{"formula": "an O vacancy with 2 N in place of 2 O beside it near the interface of amorphous Al2O3 on monolayer MoS2", "case": "1.5 Å into the amorphous Al2O3 from interface 1", "xc": "r²SCAN+rVV10", "remark": "one site in one model; a metastable level in HSE06; includes a wider rearrangement of the stack; its depth differs with its charge; the same calculation in HSE06 missed its lab check", "CTL (+3/+2) referenced to the VBM of single-layer MoS2 [eV]": 0.37}
{"formula": "amorphous indium gallium oxide with an atomic In:Ga ratio of 3:1", "case": "Ga atom (bonded to 4 O; 2.58 Å from the defect) at interstitial H (charge -1; as a hydroxyl; nearest metals Ga at 2.3 Å, In at 2.4 Å, Ga at 2.6 Å, In at 2.6 Å and In at 3.4 Å)", "xc": "r2SCAN meta-GGA", "remark": "not checked against measurements; a learned potential made the glass; it may ionize in a larger cell; metals trap two of the electrons, and in HSE06 such forms are almost never as stable as charge +1; without the cell's charged background, about 0.2 eV higher per unit of positive charge; with the core hole its sign may differ", "Ga 1s binding energy shift without final-state effects, relative to the Ga average in the defect-free film [eV]": -0.07, "ΔEB(Ga 1s, initial state) with respect to the same site in the defect-free cell [eV]": 0.02}
{"formula": "the reaction SiBrCl2* → SiCl2* + Br* on Si-terminated ZrSi2(021) (axes c < a < b)", "xc": "r²SCAN+rVV10//rev-vdW-DF2", "remark": "not checked against measurements", "reaction energy for separately adsorbed reactants and products [eV]": -0.84}
{"formula": "3C-SiC", "case": "Mn replacing Si, 3C polytype, charge 0, spin 3/2, about Cs symmetry, nucleus: Si with 4 C at 1.88 to 1.89 Å, 3.09 Å from the atom with the most spin, mean of 2 alike, the higher in isotropic coupling's size of 2 such", "xc": "HSE06 hybrid DFT", "site spin magnetisation (Voronoi-cell integration) [electrons]": 0.009, "s-orbital spin population in the atom's PAW sphere [electrons]": 0.004, "integrated p spin density inside the atomic PAW sphere [electrons]": 0.007, "integrated d spin density inside the atomic PAW sphere [electrons]": -0.003}